First-principles data

ωB97M-V/C-PCM//B3LYP-D4 predicts that H$_{3}$PO$_{4}$-assisted hydrolysis of the Ge–Si bond in the SiGe cluster model GeH$_{2}$(SiH$_{3}$)-SiH$_{3}$ in aqueous solution (3 further explicit waters, etchant at 1 mol/L, direct path with no adduct) (remark: this method missed its lab check) has a Gibbs energy of the reactant complex relative to the separated reactants (25 °C) of 37.0 kJ/mol, a Gibbs energy of the transition state relative to the separated reactants (Ge-O forms, Ge-Si breaks and H transfer, 25 °C) of 215.8 kJ/mol and a Gibbs energy of the product complex relative to the separated reactants (25 °C) of 40.8 kJ/mol. r²SCAN-D4/SMD//B3LYP-D4 gives the aqueous cleavage of the Si-Si bond of SiH2(OH)-SiH2PH2 (a cluster model of phosphorus-doped silicon) by water (3 further explicit waters, in pure water, direct path with no adduct) (remark: this method missed its lab check) a Gibbs energy of the reactant complex relative to the separated reactants (25 °C) of 13.4 kJ/mol, a Gibbs energy of the first transition state relative to the separated reactants (Si-O forms, Si-Si breaks and H transfer, 25 °C) of 100.3 kJ/mol, a Gibbs energy of the intermediate relative to the separated reactants (with the bond broken and a new group on the center, 25 °C) of 69.0 kJ/mol, a Gibbs energy of the second transition state relative to the separated reactants (H transfer, 25 °C) of 63.0 kJ/mol and a Gibbs energy of the product complex relative to the separated reactants (25 °C) of -82.7 kJ/mol. r²SCAN-D4/SMD//B3LYP-D4 predicts that the reaction Ge(GeH$_{3}$)(OH)$_{2}$-GeH$_{3}$ + HF$_{2}$⁻ (Ge-Ge cleavage, aqueous, Ge cluster model) (3 further explicit waters, etchant at 1 mol/L, associative path) (remark: this method missed its lab check) has a Gibbs energy of the reactant complex relative to the separated reactants (25 °C) of 12.1 kJ/mol, a Gibbs energy of the first transition state relative to the separated reactants (Ge-F forms, 25 °C) of 44.5 kJ/mol, a Gibbs energy of the intermediate relative to the separated reactants (adduct, 25 °C) of 37.0 kJ/mol, a Gibbs energy of the second transition state relative to the separated reactants (Ge-Ge breaks and H transfer, 25 °C) of 125.0 kJ/mol and a Gibbs energy of the product complex relative to the separated reactants (25 °C) of -5.2 kJ/mol. r²SCAN-D4/SMD//B3LYP-D4 gives Si-Si bond cleavage in Si(SiH$_{3}$)$_{2}$F-SiH$_{3}$ (a cluster model of silicon) by OH⁻ in aqueous solution (3 further explicit waters, etchant at 1 mol/L, associative path) (remark: this method missed its lab check) a Gibbs energy of the reactant complex relative to the separated reactants (25 °C) of 19.1 kJ/mol, a Gibbs energy of the first intermediate relative to the separated reactants (adduct, 25 °C) of -6.4 kJ/mol, a Gibbs energy of the second intermediate relative to the separated reactants (with the bond broken and a new group on the center, 25 °C) of 7.5 kJ/mol, a Gibbs energy of the third transition state relative to the separated reactants (H transfer, 25 °C) of 4.8 kJ/mol and a Gibbs energy of the product complex relative to the separated reactants (25 °C) of -99.5 kJ/mol. PBE0-D3(BJ)/SMD//B3LYP-D4 gives the Si–H bond-breaking reaction of the model silicon cluster Si(SiH$_{3}$)$_{2}$(OH)-H with water in the aqueous phase (3 further explicit waters, in pure water, associative path) (remark: this method missed its lab check) a Gibbs energy of the reactant complex relative to the separated reactants (25 °C) of 7.9 kJ/mol, a Gibbs energy of the intermediate relative to the separated reactants (adduct, 25 °C) of 89.5 kJ/mol, a Gibbs energy of the second transition state relative to the separated reactants (Si-H breaks and H transfer, 25 °C) of 89.2 kJ/mol and a Gibbs energy of the product complex relative to the separated reactants (25 °C) of -52.5 kJ/mol. ωB97M-V/C-PCM//B3LYP-D4 gives the reaction in which aqueous peracetic acid oxidizes the silicon–hydrogen bond of the Si(GeH$_{3}$)(SiH$_{3}$)(OH)-H cluster model for SiGe (3 further explicit waters, etchant at 1 mol/L, multistep oxidation) (remark: this method missed its lab check) a Gibbs energy of the reactant complex relative to the separated reactants (25 °C) of 24.9 kJ/mol, a Gibbs energy of the first intermediate relative to the separated reactants (adduct, 25 °C) of 84.1 kJ/mol, a Gibbs energy of the second intermediate relative to the separated reactants (adduct, 25 °C) of 29.7 kJ/mol, a Gibbs energy of the third transition state relative to the separated reactants (H-O forms, Si-H breaks, O-O breaks and 3 H transfers, 25 °C) of 111.7 kJ/mol and a Gibbs energy of the product complex relative to the separated reactants (25 °C) of -421.3 kJ/mol. r²SCAN-D4/SMD//B3LYP-D4 predicts that the hydrolysis of the Si-Si bond in Si(OH)$_{3}$-SiH$_{3}$ (a cluster model of silicon) in aqueous solution (no further explicit waters, etchant at 1 mol/L, direct path with no adduct) (remark: this method missed its lab check) has a Gibbs energy of the reactant complex relative to the separated reactants (25 °C) of 4.4 kJ/mol, a Gibbs energy of the transition state relative to the separated reactants (Si-O forms, Si-Si breaks and H transfer, 25 °C) of 145.4 kJ/mol and a Gibbs energy of the product complex relative to the separated reactants (25 °C) of -96.9 kJ/mol. ωB97M-V/SMD//B3LYP-D4 predicts that the cleavage of the In–As bond by HF in water for the In(OH)$_{2}$(H$_{2}$O)-AsH$_{2}$ cluster model of InAs (3 further explicit waters, etchant at 1 mol/L, a path on which the metal first binds the new group) (remark: this method missed its lab check; includes the metal's uptake of water; the metal may hold too few waters) has a Gibbs energy of the reactant complex relative to the separated reactants (25 °C) of -22.8 kJ/mol, a Gibbs energy of the first intermediate relative to the separated reactants (with the bond whole and a new group other than water on the metal, 25 °C) of 0.8 kJ/mol, a Gibbs energy of the second transition state relative to the separated reactants (3 H transfers, 25 °C) of 64.1 kJ/mol, a Gibbs energy of the second intermediate relative to the separated reactants (with the bond whole and a new group other than water on the metal, 25 °C) of 15.6 kJ/mol, a Gibbs energy of the third transition state relative to the separated reactants (In-As breaks, 25 °C) of 31.2 kJ/mol and a Gibbs energy of the product complex relative to the separated reactants (25 °C) of 13.9 kJ/mol. ωB97M-V/C-PCM//B3LYP-D4 gives the aqueous cleavage of the Ge-Si bond of Ge(SiH3)2(OH)-SiH3 (a cluster model of SiGe) by water (3 further explicit waters, in pure water, direct path with no adduct) (remark: this method missed its lab check) a Gibbs energy of the reactant complex relative to the separated reactants (25 °C) of 14.0 kJ/mol, a Gibbs energy of the transition state relative to the separated reactants (Ge-O forms, Ge-Si breaks and H transfer, 25 °C) of 170.7 kJ/mol and a Gibbs energy of the product complex relative to the separated reactants (25 °C) of 2.4 kJ/mol. r²SCAN-D4/SMD//B3LYP-D4 predicts that the Si–H cleavage reaction of SiHF$_{2}$-H with OH⁻ in water (3 further explicit waters, etchant at 1 mol/L, associative path) (remark: this method missed its lab check) has a Gibbs energy of the reactant complex relative to the separated reactants (25 °C) of 28.4 kJ/mol, a Gibbs energy of the first intermediate relative to the separated reactants (adduct, 25 °C) of -56.7 kJ/mol, a Gibbs energy of the second transition state relative to the separated reactants (Si-H breaks, 25 °C) of 6.5 kJ/mol, a Gibbs energy of the second intermediate relative to the separated reactants (with the bond broken and a new group on the center, 25 °C) of -1.0 kJ/mol and a Gibbs energy of the product complex relative to the separated reactants (25 °C) of -150.9 kJ/mol. r²SCAN-D4/SMD//B3LYP-D4 gives Si-N bond breaking by 2 HF (aqueous, Si3N4 cluster model SiF$_{3}$-N(SiH$_{3}$)$_{2}$) (3 further explicit waters, etchant at 1 mol/L, its parts already together, associative path) (remark: this method missed its lab check) a Gibbs energy of the reactant complex relative to the separated reactants (25 °C) of 24.5 kJ/mol, a Gibbs energy of the first transition state relative to the separated reactants (Si-F forms and 2 H transfers, 25 °C) of 32.8 kJ/mol, a Gibbs energy of the first intermediate relative to the separated reactants (adduct, 25 °C) of 5.7 kJ/mol, a Gibbs energy of the second transition state relative to the separated reactants (H transfer, 25 °C) of 14.3 kJ/mol, a Gibbs energy of the second intermediate relative to the separated reactants (adduct, 25 °C) of 8.1 kJ/mol and a Gibbs energy of the third transition state relative to the separated reactants (Si-O forms, 25 °C) of 18.1 kJ/mol. ωB97M-V/SMD//B3LYP-D4 gives aqueous Si–N cleavage of the Si(OH)$_{3}$-NH$_{2}$ cluster model of SiN_x with water as the reactant and H$_{3}$PO$_{4}$ as the promoter (3 further explicit waters, etchant at 1 mol/L, associative path) (remark: this method missed its lab check) a Gibbs energy of the reactant complex relative to the separated reactants (25 °C) of -10.2 kJ/mol, a Gibbs energy of the first transition state relative to the separated reactants (Si-O forms, 25 °C) of 21.2 kJ/mol, a Gibbs energy of the first intermediate relative to the separated reactants (adduct, 25 °C) of 0.9 kJ/mol, a Gibbs energy of the second intermediate relative to the separated reactants (adduct, 25 °C) of -5.3 kJ/mol, a Gibbs energy of the third transition state relative to the separated reactants (Si-N breaks, 25 °C) of 3.9 kJ/mol and a Gibbs energy of the product complex relative to the separated reactants (25 °C) of -64.1 kJ/mol.